First-principles data

r2SCAN gives tetragonal ZrIn2Al (space group P4/mmm, #123) an interband ε_2 averaged over 800–2500 nm of 34.
r2SCAN gives PdSb2 (space group Pnnm) an interband ε_2 averaged over 800–2500 nm of 28.
r2SCAN predicts that monoclinic La3Rh4Ge2 (space group C2/m, #12) has an interband ε_2 averaged over 800–2500 nm of 31.
r2SCAN gives tetragonal Ti2ReZn (space group P4/mmm, #123) an interband ε_2 averaged over 800–2500 nm of 23.
r²SCAN+rVV10 predicts that monoclinic BiSbAs (space group C2/m, #12) has an interband ε_2 averaged over 800–2500 nm of 45.
r2SCAN predicts that Nb3SiN (space group Cmcm) has an interband ε_2 averaged over 800–2500 nm of 48.
r2SCAN gives cubic V6CoAu (space group Pm-3, #200) an interband ε_2 averaged over 800–2500 nm of 66.
r2SCAN gives tetragonal Sc3Ni4B4C3 (space group I4/mmm, #139) an interband ε_2 averaged over 800–2500 nm of 33.
r2SCAN gives tetragonal TaNbPdPt (space group P4mm, #99) an interband ε_2 averaged over 800–2500 nm of 34.
r2SCAN gives La2PdPt3Sb4 (space group P-4m2) an interband ε_2 averaged over 800–2500 nm of 31.
r2SCAN gives tetragonal YZr2Co3 (space group P4/mmm, #123) an interband ε_2 averaged over 800–2500 nm of 19.
r2SCAN predicts that tetragonal SrMgGaSn2 (space group I-4m2, #119) has an interband ε_2 averaged over 800–2500 nm of 20.